DFT results

- reaction Rh(CH2CHCHCH2)(Cp)* + H* → Rh(CH2CHCHCH2)* + CpH* on Rh(100): r²SCAN+rVV10//rev-vdW-DF2 (remark: the same calculation in rev-vdW-DF2 missed its lab check; an adsorbate's ring lies on the surface, and has nearly left its metal; the saddle is only one stage's, and another may be higher; DFT didn't follow the whole path) activation barrier from the separately adsorbed reactants 1.07 eV
- the reaction cyclo[CCCHCH(O)CHCH]* + O* → cyclo[CCCHCCH(O)CH]* + OH* on Ir(100): rev-vdW-DF2 (remark: this method missed its lab check) activation barrier from the separately adsorbed reactants 1.44 eV
- reaction Mo(CH2CHCH2)Cp(CO)2* + O* → Mo(cyclo[CCHCHCHCH])(CH2CHCH2)(CO)2* + OH* on Mo(111): rev-vdW-DF2 (remark: this method missed its lab check) activation barrier from the separately adsorbed reactants 0.74 eV
- the reaction Ru(dmbd)(CO)3* + O* → Ru(CH3C(CH)C(CH2)CH3)(CO)3* + OH* on Ru(10-15), dmbd: 2,3-dimethylbutadiene: rev-vdW-DF2 (remark: this method missed its lab check; the barrier may be far too high, as the path may not begin at the reactant's lowest pose) activation barrier from the separately adsorbed reactants 1.70 eV